Calculated properties

Formula, Space group, System, Method, Remark, Result
Fe-Ni compound Fe3Ni2, "C2/m, no. 12", ε_biax = -1.2% in the (100) plane, PBEsol, doubtful, DOS spin polarization near E_F -38.40 %
Mn-Pd-Ni compound MnPd2Ni, "Pmm2, no. 25", applied [100]–[010] shear of +1.8%, PBEsol, doubtful, DOS spin polarization near E_F -12.39 %
hafnium niobium vanadium oxide (HfNb2VO8), "Cmmm, no. 65", "under uniaxial strain of +1.6% in the [001] direction, other dimensions fixed", optB86b-vdW, -, DOS spin polarization near E_F 64.47 %; largest on-site spin moment 1.827 μ_B
YTi4Cu3O12, Im-3, "+1.6% uniaxial strain along [111], other dimensions held", PBE, "doubtful: the average over energy may be far from the value at the Fermi level itself, and can even change the other way", DOS spin polarization near E_F -74.24 %
iron carbide (Fe3C), "Pnma, no. 62", ε_biax = +1.5% in the (100) plane, PBEsol, -, DOS spin polarization near E_F -10.39 %; largest on-site spin moment 1.803 μ_B
CrVAs2Cl2, P-6m2, "+1% uniaxial strain along [11-20], other dimensions held", rev-vdW-DF2, -, "DOS spin polarization near E_F 27.63 %; σ (uniaxial, tension positive) 1.294 GPa"
Bi2RuFeO6, R3, "+2% biaxial strain in the (0001) plane, other dimensions held", PBE, -, DOS spin polarization near E_F 29.25 %; largest on-site spin moment 3.600 μ_B
NiCrS2Br2, -, nanosheet, PBEsol, doubtful, DOS spin polarization near E_F -39.01 %
Ba-Ca-Mn-Bi compound BaCaMn2Bi4, "P4mm, no. 99", ε_biax = +2% in the (100) plane, PBE, not the ground state, DOS spin polarization near E_F -18.83 %; largest on-site spin moment 3.885 μ_B
Nd2SbO2, "I4/mmm, no. 139", ε_biax = +2% in the (110) plane, PBE, -, DOS spin polarization near E_F 91.41 %; largest on-site spin moment 2.915 μ_B
Er-Zn compound ErZn5, "P6/mmm, no. 191", -, PBE, -, DOS spin polarization near E_F -72.18 %; largest on-site spin moment 2.433 μ_B
lead iron nitride (Pb2FeN2), "I4/mmm, no. 139", -, r2SCAN+rVV10, doubtful, DOS spin polarization near E_F -30.78 %